## Cu1 La4 O7 in C2/m, (20-1) facet, terminated by O over La
r2SCAN results
height of occupied surface states above the valence-band maximum (VBM): 0.14 eV
direction-averaged surface stress (tensile positive): 2.6 N/m

## C18H16CdN14O2 in P-1, (2-10) surface, ending in H over H3N
r2SCAN+rVV10 results
height of occupied surface states above the valence-band maximum (VBM): 0.24 eV
direction-averaged surface stress (tensile positive): 0.5 N/m

## zircon-type ThGeO4, (110) facet, terminated by 2 O over ThGe
r2SCAN results
height of occupied surface states above the valence-band maximum (VBM): 0.43 eV
direction-averaged surface stress (tensile positive): 1.8 N/m

## CaGa4O7 in C2/c, (100) surface, ending in O over Ga
r2SCAN results
height of occupied surface states above the valence-band maximum (VBM): 0.54 eV
E_CBM − E_SS (lowest unoccupied surface state): 0.34 eV
direction-averaged surface stress (tensile positive): -0.1 N/m

## KEr(SO4)2 in P21/c, (021) surface, ending in K (out of KS) over O, O, K, O, S (out of KS) and S
r2SCAN results
remark: 4f levels left out
height of occupied surface states above the valence-band maximum (VBM): 0.96 eV
E_CBM − E_SS (lowest unoccupied surface state): 0.47 eV
direction-averaged surface stress (tensile positive): 0.5 N/m

## tavorite V(PO4)F, (110) facet, terminated by a half layer of V over O
r2SCAN+U results
height of occupied surface states above the valence-band maximum (VBM): 0.73 eV
direction-averaged surface stress (tensile positive): -1.4 N/m

## H4 Pd1 Rb2 in P4_2/mnm, (201) facet, terminated by H over a half layer of Rb, H and Pd
r2SCAN results
height of occupied surface states above the valence-band maximum (VBM): 0.40 eV
direction-averaged surface stress (tensile positive): 0.2 N/m

## Ag2 Al1 Ga1 O4 in P-3m1, (10-10) facet, terminated by AgO2 over GaAl
r2SCAN results
height of occupied surface states above the valence-band maximum (VBM): 0.37 eV
direction-averaged surface stress (tensile positive): 2.0 N/m